{"formula": "rhombohedral ZrTa2Ir2Ga2", "sg": "R-3m, rhombohedral", "case": "(10-11) surface, 7.4 Å thin film", "xc": "HSE06 hybrid DFT", "calculated energy gap [eV]": 0.00}
{"formula": "Y2IrNi", "sg": "Amm2", "case": "(010) surface, 5.8 Å film", "xc": "HSE06 hybrid DFT", "calculated energy gap [eV]": 0.00}
{"formula": "ScTiIr", "sg": "Pnma", "case": "(010) surface, 8.6 Å film", "xc": "r2SCAN meta-GGA", "average DOS within approximately ±0.2 eV of the Fermi level [states/eV per atom]": 1.095}
{"formula": "tetragonal Ca3SnSe4", "sg": "P4/mmm, tetragonal", "case": "(110) surface, 14.7 Å thin film", "xc": "DFT-LDA", "conduction band minimum below the vacuum level [eV]": 3.46}